rev-vdW-DF2 run on reaction Ir(acac)(CO)* → Ir(acac)* + CO* on Si-terminated IrSi(011) (axes b < a < c), acac: acetylacetonate finished: transition-state Ir–C bond length for the bond being broken = 3.33 angstrom, net Bader charge of the adsorbate at the transition state = -2.21 e, zero-point vibrational energy correction to the forward reaction barrier = -0.06 eV
rev-vdW-DF2 run on reaction Ir(hfac)(CO)₂* → Ir(hfac)(CO)* + CO* on Ir(211) precovered with 2.2 B per nm², 1.82 nm² cell, hfac: hexafluoroacetylacetonate finished: transition-state Ir–C bond length for the bond being broken = 2.55 angstrom, magnitude of the TS imaginary frequency with the slab atoms held fixed = 77 1/cm, net Bader charge of the adsorbate at the transition state = -0.34 e, zero-point vibrational energy correction to the forward reaction barrier = -0.01 eV